Simulation summary

Formula; Case; Functional; d(P–Ga) at the TS (bond formed) [angstrom]; d(H–Sb) at the TS (bond formed) [angstrom]; R(P-H) in the transition-state geometry, bond broken [angstrom]; Lower bound on the imaginary vibrational wavenumber of the transition state [cm⁻¹]
clean GaAs(110) surface; "reaction PH3(g) → PH2* + H* (dissociative adsorption; PH2 goes to the Ga atom and H to the Sb atom) at two bonded surface atoms (bare Ga and bare Sb), 1.35 nm² cell"; r2SCAN+rVV10; 2.46; 2.07; 1.98; 661